[HSE06 with spin–orbit coupling] orthorhombic RbF·H₂O (space group Pnma), electron carriers: peak relaxation-time-normalized power factor at 300 K = 3.0 ×10¹⁰ W/(m K² s), peak relaxation-time-normalized power factor at 600 K = 8.3 ×10¹⁰ W/(m K² s), peak relaxation-time-normalized power factor at 900 K = 15 ×10¹⁰ W/(m K² s)
[r²SCAN with spin–orbit coupling] chalcopyrite copper gallium selenide (space group I4̄2d), electron carriers (remark: The undoped crystal's own electrons and holes change the coefficient by 10 μV/K or more up to 10¹⁸ per cm³ at 900 K, and the second set's often at heavier doping and lower temperature too. Those values hang on the gap, and on giving electrons and holes the same relaxation time. r2SCAN usually makes a gap too narrow. HSE06 gives these bands a gap of 1.30 eV): peak relaxation-time-normalized power factor at 300 K = 1.1 ×10¹⁰ W/(m K² s), peak relaxation-time-normalized power factor at 600 K = 2.9 ×10¹⁰ W/(m K² s), peak relaxation-time-normalized power factor at 900 K = 5.6 ×10¹⁰ W/(m K² s)
[HSE06 with spin–orbit coupling] tetragonal Zn₃BeTe₄ (space group I4̄2m), mobile holes (h⁺): peak relaxation-time-normalized power factor at 300 K = 5.7 ×10¹⁰ W/(m K² s), peak relaxation-time-normalized power factor at 600 K = 17 ×10¹⁰ W/(m K² s), peak relaxation-time-normalized power factor at 900 K = 31 ×10¹⁰ W/(m K² s)
[HSE06 with spin–orbit coupling] rhombohedral Ag₂PtF₆ (space group R3̄), mobile holes (h⁺) (remark: The holes are so heavy that they may hop rather than move in bands, which the calculation assumes): peak relaxation-time-normalized power factor at 300 K = 8.4 ×10¹⁰ W/(m K² s), peak relaxation-time-normalized power factor at 600 K = 7.7 ×10¹⁰ W/(m K² s), peak relaxation-time-normalized power factor at 900 K = 7.0 ×10¹⁰ W/(m K² s)
[HSE06 with spin–orbit coupling] trirutile magnesium ditantalate, mobile holes (h⁺): peak relaxation-time-normalized power factor at 300 K = 5.7 ×10¹⁰ W/(m K² s), peak relaxation-time-normalized power factor at 600 K = 15 ×10¹⁰ W/(m K² s), peak relaxation-time-normalized power factor at 900 K = 25 ×10¹⁰ W/(m K² s)
[HSE06 with spin–orbit coupling] monoclinic RbBe₂F₅ (space group C2), mobile holes (h⁺) (remark: The holes are so heavy that they may hop rather than move in bands, which the calculation assumes): peak relaxation-time-normalized power factor at 300 K = 14 ×10¹⁰ W/(m K² s), peak relaxation-time-normalized power factor at 600 K = 14 ×10¹⁰ W/(m K² s), peak relaxation-time-normalized power factor at 900 K = 13 ×10¹⁰ W/(m K² s)
[r²SCAN with spin–orbit coupling] monoclinic Cu₂HfTe₃ (space group C2/m), mobile holes (h⁺) (remark: The undoped crystal's own electrons and holes change the coefficient by 10 μV/K or more up to 10¹⁹ per cm³ at 300 K, up to 10¹⁹ at 600 K and up to 10²⁰ at 900 K, and the second set's often at heavier doping and lower temperature too. Those values, of which some even have their sign reversed, hang on the gap, and on giving electrons and holes the same relaxation time. r2SCAN usually makes a gap too narrow. HSE06 gives these bands a gap of 0.41 eV): peak relaxation-time-normalized power factor at 300 K = 3.2 ×10¹⁰ W/(m K² s), peak relaxation-time-normalized power factor at 600 K = 7.5 ×10¹⁰ W/(m K² s), peak relaxation-time-normalized power factor at 900 K = 15 ×10¹⁰ W/(m K² s)
[r²SCAN with spin–orbit coupling] monoclinic CAS2 (space group P2₁), electron carriers: peak relaxation-time-normalized power factor at 300 K = 3.0 ×10¹⁰ W/(m K² s), peak relaxation-time-normalized power factor at 600 K = 8.2 ×10¹⁰ W/(m K² s), peak relaxation-time-normalized power factor at 900 K = 15 ×10¹⁰ W/(m K² s)
[HSE06 with spin–orbit coupling] hexagonal YAgO₂ (space group P6₃/mmc), mobile holes (h⁺): peak relaxation-time-normalized power factor at 300 K = 43 ×10¹⁰ W/(m K² s), peak relaxation-time-normalized power factor at 600 K = 64 ×10¹⁰ W/(m K² s), peak relaxation-time-normalized power factor at 900 K = 76 ×10¹⁰ W/(m K² s)
[r²SCAN with spin–orbit coupling] orthorhombic Al₂SnO₄ (space group Ama2), electron carriers: peak relaxation-time-normalized power factor at 300 K = 14 ×10¹⁰ W/(m K² s), peak relaxation-time-normalized power factor at 600 K = 31 ×10¹⁰ W/(m K² s), peak relaxation-time-normalized power factor at 900 K = 43 ×10¹⁰ W/(m K² s)
[HSE06 with spin–orbit coupling] tetragonal AgCuIn₂S₄ (space group I4̄2m), electron carriers: peak relaxation-time-normalized power factor at 300 K = 1.5 ×10¹⁰ W/(m K² s), peak relaxation-time-normalized power factor at 600 K = 4.1 ×10¹⁰ W/(m K² s), peak relaxation-time-normalized power factor at 900 K = 7.5 ×10¹⁰ W/(m K² s)
[HSE06 with spin–orbit coupling] trigonal SrGeTeO₆ (space group P312), electron carriers: peak relaxation-time-normalized power factor at 300 K = 2.8 ×10¹⁰ W/(m K² s), peak relaxation-time-normalized power factor at 600 K = 7.7 ×10¹⁰ W/(m K² s), peak relaxation-time-normalized power factor at 900 K = 14 ×10¹⁰ W/(m K² s)
[r²SCAN with spin–orbit coupling] M-LiTa₃O₈, electron carriers: peak relaxation-time-normalized power factor at 300 K = 10 ×10¹⁰ W/(m K² s), peak relaxation-time-normalized power factor at 600 K = 20 ×10¹⁰ W/(m K² s), peak relaxation-time-normalized power factor at 900 K = 25 ×10¹⁰ W/(m K² s)
[HSE06 with spin–orbit coupling] Na4SiO4 (space group P-1), holes (remark: The holes are so heavy that they may hop rather than move in bands, which the calculation assumes): peak relaxation-time-normalized power factor at 300 K = 5.8 ×10¹⁰ W/(m K² s), peak relaxation-time-normalized power factor at 600 K = 7.2 ×10¹⁰ W/(m K² s), peak relaxation-time-normalized power factor at 900 K = 7.1 ×10¹⁰ W/(m K² s)
[r²SCAN with spin–orbit coupling] YAuSn (space group P63mc), electrons (remark: The undoped crystal's own electrons and holes change the coefficient by 10 μV/K or more up to 10²¹ per cm³ at 300 K, up to 10²¹ at 600 K and up to 10²¹ at 900 K, and the second set's often at heavier doping and lower temperature too. Those values hang on the overlap, and on giving electrons and holes the same relaxation time. r2SCAN can close a real gap. HSE06 gives these bands no gap): peak relaxation-time-normalized power factor at 300 K = 6.8 ×10¹⁰ W/(m K² s), peak relaxation-time-normalized power factor at 600 K = 17 ×10¹⁰ W/(m K² s), peak relaxation-time-normalized power factor at 900 K = 22 ×10¹⁰ W/(m K² s)
[HSE06 with spin–orbit coupling] ZrTiO4 (space group P2/c), holes: peak relaxation-time-normalized power factor at 300 K = 16 ×10¹⁰ W/(m K² s), peak relaxation-time-normalized power factor at 600 K = 43 ×10¹⁰ W/(m K² s), peak relaxation-time-normalized power factor at 900 K = 59 ×10¹⁰ W/(m K² s)